First-principles data

Be_i in amorphous Ti47N33O20, largest interstitial voids as initial sites, relaxed, arithmetic mean over sites by DFT (r2SCAN) (remark: not checked against measurements; a learned potential made the glass; the glass settled further at some sites) => solution energy relative to bulk Be -0.19 eV
N6 Ta5 (P6_3/mcm), silver substitutional on tantalum (Ag_{Ta}), energetically preferred site among the inequivalent ones by RPBE on r2SCAN geometries (remark: not checked against measurements) => defect formation energy of dissolved Ag, chemical potentials fixed by bulk Ag and bulk Ta 3.59 eV